According to r2SCAN+rVV10, CO2 adsorbed on dried amorphous SiO2, with strained, exposed Si and 1.4 free OH per nm² (coverage 0.69 per nm², reacted: 1 of its O on 1 Si, its C on 1 O, inserted into a surface bond, and in the surface 1 Si-O bond opened and 1 Si-O bond formed) (remark: this method missed its lab check; one small patch, and a learned potential made the glass; the surface is metastable, as it has a lower form; other products may be lower) has a reactive adsorption energy from the gas (negative if exothermic) of -1.01 eV.